Computed values

Q: What does HSE06@PBE give for a Ga substitutional on Li (Ga_Li) in Li3NbS4 in P-43m, no. 215 (4.17% Ga doping) (remark: doubtful)?
A: The theoretical largest spacing between adjacent energy levels near the Fermi level is 2.107 eV.

Task: estimate the PBE+D3(BJ) result for Al2TeSe in R3m, no. 160.
Answer: cell parameter a 3.903 Å and unit-cell edge length c 24.97 Å

Task: estimate the DFT (LDA) result for NiRu3GeSi in Pmn21, no. 31 (remark: doubtful: it includes the strain energy of another functional's geometry).
Answer: formation energy per atom -0.26 eV/atom

Q: What does DFT-PBEsol give for MnFe3 in Pm-3m, no. 221 (remark: doubtful)?
A: The bulk elastic modulus is 321 GPa.